[DFT (r2SCAN)] VRh/β-Ga2O3 (001): interface energy = 0.22 J/m²
[DFT (r2SCAN)] LaPd3/Si (111): interface energy = -0.15 J/m²
[DFT (r2SCAN)] Co2B/diamond (001): interface energy = 4.18 J/m²
[DFT (r2SCAN)] Cr3Si/Si (001), with segregated Te: interface energy = 1.87 J/m²
[DFT (r2SCAN)] AuSn/AlGaN2 (000-1): interface energy = 1.87 J/m²
[DFT (r2SCAN)] PdGa/Si (110): interface energy = 0.83 J/m²
[DFT (r2SCAN)] TiPdGe on Cd2SeTe(001): interface energy = 0.41 J/m²
[DFT (r2SCAN)] ZrW2/O-terminated diamond (111): interface energy = -4.67 J/m²
[DFT (r2SCAN)] TaCr2 on AlGaN2(000-1): interface energy = 1.54 J/m²
[DFT (r2SCAN)] RuGa/4H-SiC (000-1): interface energy = 1.57 J/m²
[DFT (r2SCAN)] ScAu/ZnO (10-10): interface energy = -3.35 J/m²
[DFT (r2SCAN)] TaSn2/In2AsP (001): interface energy = 0.62 J/m²
[DFT (r2SCAN)] CoSi2/O-terminated diamond (110): interface energy = -1.38 J/m²
[DFT (r2SCAN)] Sc on AlN(0001): interface energy = -1.39 J/m²
[DFT (r2SCAN)] Ni5Ga3/β-Ga2O3 (001): interface energy = 1.65 J/m²
[DFT (r2SCAN)] Rh2P/H-terminated diamond (111): interface energy = 0.37 J/m²
[DFT (r2SCAN)] Ti3Ga/AlGaAs2 (001): interface energy = 0.34 J/m²
[DFT (r2SCAN)] TaB2/H-terminated diamond (001): interface energy = 2.41 J/m²
[DFT (r2SCAN)] TiZn3 on β-Ga2O3(100): interface energy = -1.89 J/m²
[DFT (r2SCAN)] C49-TiSi2/Si (001), with segregated Li: interface energy = 1.36 J/m²
[DFT (r2SCAN)] LaPt5/Ge (001): interface energy = 0.07 J/m²
[DFT (r2SCAN)] ZrPt3/GaN (0001): interface energy = 1.31 J/m²
[DFT (r2SCAN)] Sc5Si3/Si (001), with segregated P: interface energy = 0.57 J/m²
[DFT (r2SCAN)] IrSn2 on SiGe(001): interface energy = 0.70 J/m²
[DFT (r2SCAN)] Pd2Ga on Si(111): interface energy = 0.35 J/m²
[DFT (r2SCAN)] LaRu2/Si (001): interface energy = -0.97 J/m²
[DFT (r2SCAN)] Mo3Si/Si (110), with segregated Li: interface energy = 1.05 J/m²
[DFT (r2SCAN)] CuS2 on 4H-SiC(0001): interface energy = 1.01 J/m²
[DFT (r2SCAN)] YSi/CdTe (001): interface energy = -0.08 J/m²
[DFT (r2SCAN)] Hf5Si3/Ge (111): interface energy = 0.53 J/m²
[DFT (r2SCAN)] Er5Si3/Si (001), with segregated As: interface energy = 0.11 J/m²
[DFT (r2SCAN)] CoSi2/Si (110), with segregated Ag: interface energy = 1.33 J/m²